Simulation summary

We ran DFT-r2SCAN on interstitial Mn in amorphous Si₂N₂O (defect charge +1, energetically preferred site of each cell, arithmetic mean over cells) (remark: this method missed its lab check; a learned potential made the glass; the guest binds to a flaw of the glass in some cells) and found that its separation of the manganese atom from its closest neighbor is 1.90 Å.